Computed values

With RPBE, we obtain for P at the Σ11 (113)[1-10] STGB in fcc Cu (1.18 solute atoms per nm²) (remark: the same calculation in r2SCAN missed its lab check) an impurity segregation energy at its preferred segregation site, relative to its preferred site in bulk copper (negative if bound) of -0.20 eV. Calculations on Mn diffusion along the coincidence interface of Cu(111) with N-terminated TiN(111) (matched at 4:3 surface cells, rotated by 30°, TiN strained by -2.4% and -2.4%) with RPBE (remark: the same calculation in r2SCAN missed its lab check; an idealized interface) yield a segregation energy relative to the most stable site in bulk Cu (negative = favourable) of -0.82 eV.